First-principles data

1. 4H-silicon carbide, F_C–Al_Si center, 4H polytype, charge +1, spin 1/2, on the hexagonal site of Si and the quasi-cubic site of C, about Cs symmetry, nucleus: C with 4 Si at 1.83 to 1.90 Å, 1.83 Å from the atom with the most spin, mean of 2 alike: PBEsol on HSE06 geometries (remark: this charge is never the stable one) isotropic ¹³C hyperfine coupling a 4.55 MHz, axial ¹³C hyperfine coupling b (A∥ = a + 2b) 2.52 MHz, net spin on the atom (in its Voronoi cell) 0.029 electrons